Calculated properties

- LiCo2Mn3O8 (lithium cobalt manganese oxide) (space group #8): r²SCAN crystal density 5.09 g cm⁻³, ΔE vs. competing phases 42 meV atom⁻¹, cohesive energy per atom 4.95 eV per atom
- PbIn2Se4 (lead indium selenide) (space group #66): r2SCAN+rVV10 calculated E_gap 2.02 eV
- Th3C2N3 (space group #8): PBE ΔH_f -1.05 eV per atom
- FeVO3(TeO3) (space group Pm): PBE ΔH_f -1.55 eV per atom
- EuMg intermetallic (space group #221): r²SCAN modulus of rigidity 18 GPa, tensile modulus 43 GPa
- MnAu2Zn (space group Fm-3m): r²SCAN calculated E_gap 0.00 eV
- BaCa2N2 (barium calcium nitride) (space group #164): r²SCAN magnetic moment 0.00 μB per atom
- Na2Fe3F8 (sodium iron fluoride) (space group #166): r2SCAN+U (remark: the magnetic order is undecided) largest local moment 3.50 μB, magnetisation μ_0M 0.79 T, energy advantage of parallel spin alignment over the best alternative arrangement 0.0 meV per magnetic atom